DFT results

## ZnSiPBi (Cc)
DFT-PBEsol results
electron effective mass: 0.38 m_e

## Cs<sub>2</sub>TaOBr<sub>5</sub> (#107), on the lattice of Cs2TaOCl5
DFT-HSE06 results
electron effective mass: 1.06 m_e

## Y<sub>3</sub>ScO<sub>6</sub> (#146)
DFT-r2SCAN results
electron effective mass: 0.75 m_e

## C<sub>22</sub>H<sub>12</sub>N<sub>2</sub>O<sub>2</sub>S (#2), at 1 GPa
HSE06+D3(BJ) results
remark: doubtful
electron effective mass: 4.19 m_e

## AlWN<sub>3</sub> (#26)
DFT-PBEsol results
electron effective mass: 0.78 m_e

## wurtzite magnesium telluride
DFT-r2SCAN results
electron effective mass: 0.19 m_e

## orthorhombic germanium(II) sulfide (#62), +5.4% shear strain between [100] and [010]
DFT (LDA) results
remark: doubtful
electron effective mass: 0.37 m_e

## Ac<sub>2</sub>SiI<sub>2</sub> (#164), +2% biaxial strain in the (0001) plane
DFT (LDA) results
electron effective mass: 0.29 m_e